RPBE//r²SCAN+rVV10 gives the ligand transfer F* + HBr → Br* + HF, which hands Br to a top Zn atom (originally bonded to 4 F and 1 O) on fluorinated w-ZnO(10-10) (11.9 F/nm²) (cell area 1.34 nm²) (remark: r2SCAN+rVV10 missed its lab check on barriers; a higher saddle may lie on the way; the saddle covers only a later part of the step; the surface is metastable, as it has a lower form) an intrinsic barrier from the adsorbed state of 0.32 eV, an energy of the transition state relative to the isolated reactants of 0.60 eV and a maximum energy climb along the path through desorption, from any state to a later one of 0.60 eV.

binary-encounter-Bethe (BEB) theory on Hartree-Fock orbitals with an ωB97M-V threshold predicts that gaseous IrOI (name: iodooxoiridium) (remark: not checked against measurements; its ionization threshold is unsure; Hartree-Fock's electronic state may differ from DFT's; a ground state's spin is unsure; spin-contaminated) has a total electron ionization cross section at 70 eV of 11.0 Å², a total electron ionization cross section at 100 eV of 10.7 Å², a total electron ionization cross section at 200 eV of 8.47 Å², a total electron ionization cross section at 500 eV of 5.01 Å² and a total electron ionization cross section at 1000 eV of 3.05 Å².

r²SCAN ΔSCF predicts that a Ga atom (neighbours O at 1.81, 1.85, 1.85 and 1.99 Å; nearest metal In at 3.05 Å; 2.32 Å from the defect) at an O vacancy (charge +2; the missing O was bonded to 1 In and 2 Ga; nearest metals Ga at 2.3 Å, Ga at 2.4 Å, In at 2.4 Å, Ga at 3.1 Å and Ga at 3.1 Å) in a-InGaO (In:Ga = 2:1) (remark: not checked against measurements; a learned potential made the glass; the structure isn't a minimum in HSE06; includes a lasting rearrangement of the glass; without the cell's charged background, about 0.2 eV higher per unit of positive charge) has a Ga 2p core-level binding energy shift relative to the Ga average in the defect-free film of 0.63 eV.

harmonic transition-state theory on optB88-vdW//rev-vdW-DF2 gives the reaction AlH2(hfac)* → AlH2* + hfac* on Al-terminated θ-CuAl2(001) (hfac: hexafluoroacetylacetonate) (remark: the same calculation in rev-vdW-DF2 missed its lab check on barriers; DFT didn't follow the whole path) a base-10 logarithm of the forward reaction rate constant in s⁻¹ at 200 °C of 3.4, a base-10 logarithm of the forward reaction rate constant in s⁻¹ at 300 °C of 5.0, a base-10 logarithm of the forward reaction rate constant in s⁻¹ at 400 °C of 6.2 and a log10 of the probability of reaction per surface impingement from the gas at 300 °C of 0.0.

r²SCAN with HSE06 band edges predicts that O-site N in corundum-type Ga2O3 (remark: this method missed its lab check on levels) has an E_ZPL (electron capture, initial charge 0) of 2.32 eV, a relaxation energy E_rel (electron capture, initial charge 0) of 1.12 eV, a mean phonon energy E_ph for capture of an electron by the 0 charge state of 57 meV, a Huang–Rhys factor S (lower bound, electron capture, q = 0) of 19.6, a classical NMP barrier (e⁻ capture, initial charge state 0) of 0.32 eV and an emission bandwidth at room temperature for electron capture by a center of charge 0 of 0.67 eV.

r²SCAN+rVV10 gives a surface Mo atom (bonded to H and 10 Mo, and to 2 C of the adsorbate; 0.1 Å above the adsorbate-free surface's top heavy atom; one of 2 alike) beside the adsorbed product of the step ZnEt* → Zn* + Et* (earlier: ZnEt2 dissociates at its bond to Et) on uncovered (110) face of molybdenum (0.89 nm⁻² coverage) (remark: the product may have lower forms) a length of the Mo–H bond of 2.05 Å, a length of the shortest molybdenum–molybdenum bond of 2.70 Å, a largest bond length d(Mo–Mo) of 3.17 Å, a shortest surface–adsorbate Mo–C distance of 2.26 Å and a maximum Mo–C bond distance to the adsorbate of 2.52 Å.

HSE06 + transition-state theory with r²SCAN prefactors predicts that H interstitial in amorphous In-Ga-Zn-O (In:Ga:Zn = 3:1:2) (N = 168 atoms, sample 6) (remark: a learned potential made the glass; the activation energy is too high, to judge by measurements; the highest saddle's energy is only estimated; corrected for the glass's own relaxation) has an Arrhenius activation energy of the defect diffusivity (q = +1, 100–400 °C) of 1.06 eV and a log10 of the diffusion pre-exponential factor D_0 in cm²/s, charge state +1, 100 to 400 °C of -2.2.

ωB97M-V//ωB97X-D3(BJ) gives the gas-phase oxidative addition RhCp + HI → RhHCpI (remark: this method missed its lab check on activation energies) an enthalpic barrier at 298 K from infinitely separated reactants along the triplet reaction path of -60.6 kJ/mol.

ωB97M-V/SMD//B3LYP-D4 predicts that the second transition state in the aqueous cleavage of the Si-O bond of Si(NHSiH3)(OSiH3)(OH)-OSiH3 (a cluster model of silicon oxynitride) by water (helped by H3PO4) (3 further explicit waters, etchant at 1 mol/L, associative path; at this point: 2 H transfers) has a Si(central)–O(leaving) Wiberg index of 0.69, a central Si atomic charge (IAO) of 1.85 e and an IAO atomic charge on the departing O atom of -1.01 e.

one-shot HSE06 on r²SCAN+rVV10 orbitals and geometries predicts that a freestanding (110)-oriented ZrO2 thin film 8 cation layers thick, cut from the ferroelectric orthorhombic Pca2_1 phase (polar axis along c, 3 H2O adsorbed on each surface per 37 Å² cell) (remark: the same calculation in r2SCAN+rVV10 missed its lab check) has a specific surface energy (mean of both faces, relative to the crystal and free H2O at 0 K) of -0.27 J/m2 and an energy of adsorption on the initially bare film, per H2O (negative when energetically favoured) of -1.390 eV.

RPBE + a wind-force scattering model predicts that the jump of one solute Fe atom into a neighboring Cu vacancy in Cu (Fm-3m) (2.53 Å jump with fractional vector 0, 0.5, 0.5) (remark: the same calculation in r2SCAN missed its lab check; the functionals differ widely) has an electron-wind coefficient K = Z*_wind ρ for current along the jump (negative for a push along the electron flow) of -297 micro-ohm cm.

HSE06 on r²SCAN geometries gives an O atom (bonded to 1 In and 2 Ga at 1.85 to 2.28 Å) in InGaZnO4 in a low-density amorphous state at 5.53 g/cm³ (non-defective cell, melt-quench realization 4) (remark: such values missed their lab check; a learned potential made the glass) a ¹⁷O quadrupole coupling constant (C_Q) of 5.85 MHz.

ωB97M-V//ωB97X-D3(BJ) gives the gas-phase ion-pair formation e⁻ + AlCpH → AlH⁺ + Cp⁻ + e⁻ (remark: not checked against measurements) a minimum energy thermochemically required for the reaction at 0 K of 8.44 eV.

transition-state theory on rev-vdW-DF2//r²SCAN+rVV10 (no better than guessing on published processes) gives the initial uptake of HfI4 with no inhibitor on bare W(110) versus amorphous Si3N4 with surface densities of 4.3 nm⁻² NH2 and 4.3 nm⁻² NH (at 10 Pa precursor) (remark: this method missed its lab check on sticking probabilities; first steps on ideal surfaces, not a film's selectivity; one patch of a glass that a learned potential made; the slab has a lower form; this approach missed its lab check on selectivity; uptake on Si3N4 may be too high; uptake on W(110) may be too high) a decadic logarithm of the uptake rate ratio r(W(110))/r(Si3N4) at 150 °C of 0.0, a decadic logarithm of the uptake rate ratio r(W(110))/r(Si3N4) at 250 °C of 0.0 and a decadic logarithm of the uptake rate ratio r(W(110))/r(Si3N4) at 350 °C of 0.0.

transition-state theory on optB88-vdW//r²SCAN+rVV10 predicts that the reaction HfI4 → HfI3* + I* at a full inhibitor layer of trimethoxy(propyl)silane (bound by Si(nPr)(OMe)3 → SiC5H13O2* + CH2O* + ½ H2; 2.0 per nm²) on bare W(110) (1.48 nm² cell, gas at 10 Pa) (remark: not checked against measurements; from a constrained structure, not a true saddle; the inhibitors move aside, over an unknown barrier; the product can fall back, so it assumes a further step that takes 1 s; with estimated vibrations) has a log₁₀ of the net reaction rate per surface site (s⁻¹) at 150 °C, side reactions ignored of -1.5, a log₁₀ of the net reaction rate per surface site (s⁻¹) at 250 °C, side reactions ignored of -4.0 and a log₁₀ of the net reaction rate per surface site (s⁻¹) at 350 °C, side reactions ignored of -5.6.

r²SCAN gives Cl on O's site in amorphous In-Ga-Zn oxide (In:Ga:Zn = 2:1:2) (at an O site originally bonded to Zn at 2.01 Å, In at 2.08 Å, In at 2.19 Å, In at 2.24 Å, Fermi level at the conduction band minimum, against ½Cl2 and ½O2) (remark: a learned potential made the glass; not checked against measurements; one site in one model; the ion has left its site, so it's more like an interstitial near a neutral vacancy) an E_f (q = -1) of 3.27 eV.

r²SCAN+rVV10 predicts that polar orthorhombic (Pca21) Hf0.5Zr0.5O2 with C on 12.5% of the cation sites (stress-free, one quasi-random Hf14Zr14C4O64 cell, single domain, axis 1 the long one and 3 along the polarization as counted from fluorite) (remark: not checked against measurements) has a 31 component of the piezoelectric stress tensor e of -0.20 C m⁻², a 32 component of the piezoelectric stress tensor e of -1.18 C m⁻², a 15 component of the piezoelectric stress tensor e of -0.09 C m⁻² and a 24 component of the piezoelectric stress tensor e of 0.52 C m⁻².

r²SCAN ΔSCF gives an O atom (bonded to 2 Si at 1.62 to 1.71 Å with an angle of 96°; 2.5 Å from the defect's centre; 3.8 Å into the amorphous SiO2 from the electrode's outer plane) at interstitial H (2.0 Å into the amorphous SiO2 from the electrode's outer plane) in a stack of TiN(001)/amorphous SiO2/TiN(001) with an excess of 1.7 O atoms nm⁻² (remark: atoms' shifts narrowly missed their lab check; one small model of the interface; the shift's zero is unsure by a few tenths of an eV) a shift in the oxygen 1s core-electron binding energy from its mean between 3 and 5.5 Å from the metal in defect-free amorphous SiO2 of -1.27 eV.

DD-r²SCAN gives a Ga vacancy in zinc blende GaAs (M_tot = 3 μ_B at q = 0, M_tot = 2 μ_B at q = -1) (remark: the spin is unsure; such values missed their lab check) a photon energy of vertical emission on electron capture at charge 0, if radiative of 0.84 eV, an E_opt (vertical), electron photoionization to the conduction band from charge -1 of 1.30 eV and an optical ionization energy (vertical) for hole detrapping from charge 0 of 0.51 eV.

PBEsol gives C on O's site in α-Al2O3 (R-3c) (charge +4, C relaxed off the site, like an interstitial beside a vacancy) a length of each of the 2 shortest C–O contacts, counting neighbors of C and of its unrelaxed position of 1.32 Å, a k_stretch(C–O) for the 2 nearest O neighbouring C or its starting site of 29.5 eV/Å², a length of each of the 2 shortest C–Al contacts, counting neighbors of C and of its unrelaxed position of 2.84 Å, a k_stretch(C–Al) for the 2 nearest Al neighbouring C or its starting site of 0.6 eV/Å², a C–Al distance (3rd to 4th nearest Al among the neighbors of C and of its initial site) of 2.86 Å and a radial force constant for the 3rd to 4th shortest C–Al contacts (counting Al atoms neighbouring C or its unrelaxed site) of 0.5 eV/Å².

HSE06 (partly with r²SCAN force constants) + T-matrix and Boltzmann transport predicts that interstitial F in 4H-SiC (P63mc) (4H polytype, charge -1, no free-carrier scattering, 1e20 defects/cm³) (remark: the same calculation in r2SCAN missed its lab check on dopants that give free carriers; the defect's scattering is probably a little low; from a small supercell, whose images affect the defect strongly) has a ⟨τ_ph-def⁻¹⟩ at 2 THz (IFC perturbation only) of 0.093 ns⁻¹, a ⟨τ_ph-def⁻¹⟩ at 3 THz (IFC perturbation only) of 0.45 ns⁻¹, a ⟨τ_ph-def⁻¹⟩ at 4 THz (IFC perturbation only) of 1.4 ns⁻¹, a ⟨τ_ph-def⁻¹⟩ at 6 THz (IFC perturbation only) of 6.6 ns⁻¹, a ⟨τ_ph-def⁻¹⟩ at 8 THz (IFC perturbation only) of 24 ns⁻¹ and a ⟨τ_ph-def⁻¹⟩ at 12 THz (IFC perturbation only) of 29 ns⁻¹.

harmonic transition-state theory on rev-vdW-DF2 predicts that CH2CCH(a) → CH2C(a) + CH(a), Al3Sc(111), Al/Sc termination (remark: this method missed its lab check on barriers) has a base-10 logarithm of the forward reaction rate constant in s⁻¹ at 200 °C of 3.7, a base-10 logarithm of the forward reaction rate constant in s⁻¹ at 300 °C of 5.4, a base-10 logarithm of the forward reaction rate constant in s⁻¹ at 400 °C of 6.6 and a log10 of the reverse rate constant in s⁻¹ at 300 °C, per site at unit coverages of 7.0.

LDA gives Pca2₁ HfO2 with 12.5% Nb on cation sites and 6.25% N on anion sites (σ = 0, single SQS configuration, Hf28Nb4O60N4) (remark: not checked against measurements) a bulk modulus K (VRH) of 242 GPa and a Hill-averaged shear modulus of 120 GPa.

HSE06 predicts that polar orthorhombic (Pca21) HfO2 with Si on 3.12% of the cation sites and Ti on 3.12% of the cation sites (stress-free, one quasi-random Hf30SiTiO64 cell) has a mean static dielectric constant at fixed strain of 23.4, a long-axis (a) static dielectric constant, strain-clamped of 19.2, a static relative permittivity ε_r along the b axis at constant strain of 25.3 and an ε_33^S (static, polar axis c) of 25.6.

RPBE gives the coincidence interface of RuAl(110) with Ti(0001) (near-coincidence match 10:18, rotated through 5.3°, Ti layer strained in plane by -2.2% and -4.2%) (remark: not checked against measurements; an idealized interface; the partner is strained, as a thick film wouldn't be) a work of separation for cohesive failure in the RuAl, leaving its interfacial layer bonded to the other side of 3.54 J/m2.

rev-vdW-DF2 gives CH2CF2 adsorbed on Ir(111) (remark: this method missed its lab check) an adsorption energy, with more negative values meaning stronger binding of -1.44 eV and a formation energy relative to CH4(g), HF(g) and H2(g) of 2.29 eV.

LAK on r²SCAN geometries predicts that a Zn atom (bonded to 3 O; to 4 O without the defect; 2.26 Å from the defect) at an O vacancy holding one H (charge +1; as H on metal; the missing O was bonded to 1 Ga and 2 Zn; nearest metals Ga at 1.9 Å, Zn at 2.0 Å, Zn at 2.3 Å, In at 3.0 Å and Ga at 3.4 Å) in amorphous indium gallium zinc oxide with an atomic ratio of In:Ga:Zn = 5:1:3 (remark: such values missed their lab check; a learned potential made the glass; the sign means little, as η is near 1) has a ⁶⁷Zn quadrupolar coupling constant C_Q of -43.5 MHz.

ωB97M-V//ωB97X-D3(BJ) gives the unimolecular decomposition of InS⁻ to In and S⁻ in vacuum (remark: not checked against measurements) an E_diss at 0 K of 3.53 eV.

ωB97M-V//ωB97X-D3(BJ) predicts that the gas-phase dissociation GeMe2Et⁻ → GeMe2⁻ + C2H5 (remark: not checked against measurements) has an E_diss at 0 K of 2.63 eV.

r²SCAN-D4//ωB97X-D3(BJ) predicts that the gas-phase dissociative electron attachment e⁻ + GeH2(OMe)2 → GeH(OMe)2⁻ + H (remark: not checked against measurements) has a minimum energy thermochemically required for the reaction at 0 K of 1.34 eV.

r²SCAN gives an O vacancy near the interface of HfO2/SiO2 on the (110) surface of Si (interface 2: first SiO2/HfO2 interface, depth in amorphous HfO2: 4.8 Å, nearest neighbors of site: 3 Hf) (remark: one site in one model; shallow levels aren't counted; a lower structure may be missing) a single stable charge state over the full range of E_F in the Si gap of 2 e.

ωB97M-V//ωB97X-D3(BJ) gives the gas-phase dissociative electron attachment e⁻ + CF2=CFCH=CH2 → CH2CHCFCF + F⁻ (parent molecule: 1,1,2-trifluoro-1,3-butadiene) (remark: not checked against measurements) a minimum energy thermochemically required for the reaction at 0 K of 2.23 eV.